| formula | space group | case | functional | remark | solute–vacancy binding energy (positive = attractive) [eV] |
|---|---|---|---|---|---|
| NiAl (nickel monoaluminide) | Pm-3m | vacancy-assisted hafnium migration, substituting for Al, as a complex with a vacant Al site | RPBE on r2SCAN geometries | not checked against measurements | 0.41 |
| CuAl<sub>2</sub> (copper dialuminide) | I4/mcm | vacancy-assisted tantalum migration, substituting for Al, as a complex with a vacant Al site | PBEsol on r2SCAN geometries | not checked against measurements | 0.67 |
| RuAl (ruthenium aluminide) | Pm-3m | vacancy-assisted nickel migration, substituting for Ru, as a complex with a vacant Ru site | optB86b-vdW on r2SCAN geometries | not checked against measurements | 0.11 |
| Al<sub>3</sub>Sc (scandium trialuminide) | Pm-3m | vacancy-assisted iron migration, substituting for Al, as a complex with a vacant Al site | PBEsol on r2SCAN geometries | not checked against measurements | -0.08 |
| NiSi (nickel monosilicide) | Pnma | vacancy-assisted tungsten migration, Ni-site species + V_Ni pair, cell setting with b < a < c | PBEsol on r2SCAN geometries | not checked against measurements | 0.10 |
| TiN (titanium nitride) | Fm-3m | vacancy-assisted platinum migration, substituting for N, as a complex with a vacant N site | RPBE on r2SCAN geometries | not checked against measurements | 0.05 |